Simulation summary

formula & symmetry & system & theory & lowest optical phonon at the zone centre (negative if imaginary) [cm⁻¹] \\
\hline
Rh2Pd3 & R-3m, no. 166 & - & PET-OMat-S (machine-learned potential) & 53.32 \\
EuCu2Al & R-3m, no. 166 & - & SevenNet-l3i5 (machine-learned potential) & 81.52 \\
Ge6Si5C3 & Cm, no. 8 & - & PET-OMAD-S (machine-learned potential) & 69.50 \\
GdGaO3 & Pm-3m, no. 221 & - & MACE-MPA-0 (machine-learned potential) & -115.9 \\
Ni5AgIn9 & P31m & - & MACE-MPA-0 (machine-learned potential) & 36.10 \\
Ba2TlPCl2 & P-6m2, no. 187 & -1.5% uniaxial deformation along [1-100] & GGA-PBEsol & 26.27 \\
Ni2PSb2Cl & P21, no. 4 & - & PET-OMat-S (machine-learned potential) & 43.93 \\
Hf3Zr2WN6 & P3m1, no. 156 & - & GGA-PBEsol & 34.33 \\
Mg5BeNiSe8 & Immm, no. 71 & - & GGA-PBEsol & -171.7 \\
Co8Pd3 & C2/m & - & SevenNet-0 (machine-learned potential) & 67.56 \\
Mg2Sc3GaO8 & R-3m, no. 166 & - & SevenNet-0 (machine-learned potential) & 116.1 \\
V6Pt7 & R-3m & - & GGA-PBEsol & -50.25 \\
Fe7InN2 & P4/mmm, no. 123 & - & MACE-MPA-0 (machine-learned potential) & 92.31 \\
MgYRh2Ga2 & P-3m1, no. 164 & - & MACE-MPA-0 (machine-learned potential) & 93.08 \\
Cu3P2 & P42/nmc, no. 137 & - & MACE-MPA-0 (machine-learned potential) & 67.29 \\
LiNGeO & R-3, no. 148 & - & MACE-MPA-0 (machine-learned potential) & 64.47 \\